{"compound": "α-alumina", "space_group": "R-3c", "system": "oxygen-site vacancy adjacent to germanium substituting for aluminum (V_O–Ge_Al), charge +1, atom: Al with 5 O at 1.83 to 1.93 Å, 2.0 Å from the defect", "method": "r2SCAN", "QTAIM atomic charge of Al in the ground state [e]": 2.48, "Al Bader charge variation ΔQ with respect to the perfect lattice [e]": -0.04}
{"compound": "2H-aluminum nitride", "system": "nitrogen-site vacancy adjacent to boron substituting for aluminum (V_N–B_Al), charge -1, atom: Al with 3 N at 1.92 to 2.06 Å and 1 B at 2.30 Å, 1.7 Å from the defect", "method": "r2SCAN", "QTAIM atomic charge of Al in the ground state [e]": 2.18, "Al Bader charge variation ΔQ with respect to the perfect lattice [e]": -0.22}